Simulation summary

Calculations on ThVN3 (R3c, #161) with DFT-r2SCAN yield a density of 9.07 g cm⁻³, a decomposition energy (negative if stable) of 5 meV/atom and a cohesive energy of 6.48 eV atom⁻¹.
With r²SCAN+U, we obtain for NiO(OH) (nickel oxyhydroxide) (Cm, #8) a total magnetic moment per atom of 0.25 Bohr magnetons per atom.
With DFT-r2SCAN, we obtain for Nb4Mn6ZnAl (P-3m1, #164) a volume of 14.8 Å³ per atom.
Calculations on ScNbSe4 (P1, #1) with r²SCAN+rVV10 yield a ΔHf of -1.26 eV atom⁻¹.